First-principles data

Compound  Symmetry  Theory  Remark  Result
NiPd4In  Cmmm  PET-OMat-S (machine-learned potential)  -  bulk modulus 150 GPa
CoPt3Ni2Si3  Imm2  MACE-MPA-0 (machine-learned potential)  -  volume 14 Å³ per atom
VFe3  Pm-3m  MS-B86bl  doubtful  volume 12 Å³ per atom
KGa6  Pm-3m  HSE06  doubtful: it includes the strain energy of another functional's geometry  formation energy 0.0 eV per atom